crystal	system	method	remark	ΔΦ [eV]
pristine (100) facet of Cu	ordered monolayer of the alkyne C10H18 (R-C≡CH → RCC* + ½ H2, R = octyl), 5.26 molecules/nm², 2 per cell	rev-vdW-DF2	this kind of calculation missed its lab check; such changes were mostly too negative	-1.99